Formula	Symmetry	Theory	Result
Li3YBi2	P-3m1	r²SCAN	reflectance at 450 nm 45 %; reflectance at 550 nm 42 %; reflectance at 633 nm 46 %; reflectance at 650 nm 47 %
Sc2AlN	C2/c	r²SCAN	Fermi-level density of states 0.33 per eV per atom
Fe2Rh3Pt3	Pmmm	r²SCAN	Fe 3d orbital occupancy per atom 6.4; DOS-weighted average of E − E_F over occupied Fe 3d states -3.87 eV; Rh 4d orbital occupancy per atom 8.3; DOS-weighted average of E − E_F over occupied Rh 4d states -2.76 eV; Pt 5d orbital occupancy per atom 8.9; DOS-weighted average of E − E_F over occupied Pt 5d states -3.86 eV
RbCeCuSe3	Cmcm	r²SCAN+rVV10	Cu quadrupolar coupling constant C_Q (absolute value) 1.40 MHz; highest pure quadrupole resonance frequency of copper 0.710 MHz